First-principles data

H2MnAsO5 (space group C2/c), neutral As-on-Mn antisite, 36-atom cell by PBEsol (remark: not the ground state) → total spin magnetic moment of the cell 12 Bohr magnetons, max. atomic spin moment m_s 3.288 Bohr magnetons
Cd₃LiCsO₄ (space group Cm), neutral V_Cd (site 3 of 3), 27-atom supercell by MVS → total spin magnetic moment of the cell 1.999 Bohr magnetons, max. atomic spin moment m_s 0.279 Bohr magnetons
CuSr₂O₂Br (space group R-3m), Te_Br, substituted fraction x = 1/4 by PBEsol → total spin magnetic moment of the cell 1 Bohr magnetons, max. atomic spin moment m_s 0.243 Bohr magnetons
perovskite lanthanum indate, Na_In, substituted fraction x = 1/8 by PBEsol → total spin magnetic moment of the cell 1.994 Bohr magnetons, max. atomic spin moment m_s 0.138 Bohr magnetons
periclase (magnesium oxide), Nb_Mg, Nb doping level: 6.25% by AM05 → total spin magnetic moment of the cell 3 Bohr magnetons, max. atomic spin moment m_s 2.206 Bohr magnetons
Ga₃InPAs₃ (space group Pmm2), neutral V_P, 32-atom supercell by vdW-DF-cx (remark: doubtful) → total spin magnetic moment of the cell 0.442 Bohr magnetons, max. atomic spin moment m_s 0.080 Bohr magnetons
wurtzite cadmium selenide (space group P6₃mc), Ti_Cd, Ti doping level: 12.5% by LDA (remark: doubtful: the moment doesn't fit the electron count, so bands are partly filled on this k-mesh) → total spin magnetic moment of the cell 1.825 Bohr magnetons, max. atomic spin moment m_s 1.708 Bohr magnetons
indium(III) sulfide (space group I4₁/amd), As_S (site 1 of 3), substituted fraction x = 1/24 by r2SCAN (remark: doubtful) → total spin magnetic moment of the cell 0.333 Bohr magnetons, max. atomic spin moment m_s 0.121 Bohr magnetons
Cd3ZnSn2O8 (space group Pm), neutral Zn-on-Sn antisite (site 2 of 2), 28-atom cell by r2SCAN → total spin magnetic moment of the cell 2 Bohr magnetons, max. atomic spin moment m_s 0.300 Bohr magnetons
Li₂ClBr (space group I-42d), S_Cl, substituted fraction x = 1/8 by MS-PBEl → total spin magnetic moment of the cell 1.002 Bohr magnetons, max. atomic spin moment m_s 0.486 Bohr magnetons
VW₃S₇Te (space group P3m1), neutral Te_S (site 2 of 7), 36-atom supercell by HSE03 → total spin magnetic moment of the cell 3 Bohr magnetons, max. atomic spin moment m_s 1.057 Bohr magnetons
Cu3Au-type Pt₃Mn, Ir_Pt, Ir doping level: 8.33% by r2SCAN (remark: doubtful: differences from other cells or methods may come from unequal k-meshes, smearings or other settings) → total spin magnetic moment of the cell 17.16 Bohr magnetons